Computed values

When PON (Pmmn) is calculated with DFT-HSE06, the calculated bandgap energy is 4.33 eV.